First-principles data

Compound	System	Method	Remark	ΔEa,app (covered − clean), with gas-phase reference states [eV]
reaction CH3OH* → CH3* + OH* on Ru(10-15) precovered with 1.8 (EtCp) per nm²	simulation cell of 1.69 nm² in the surface plane	r2SCAN+rVV10//rev-vdW-DF2	the same calculation in rev-vdW-DF2 missed its lab check on clean surfaces' barriers; the clean surface was searched harder than the layer; only an estimate, as no saddle converged; the clean surface's cell may differ in width	-0.43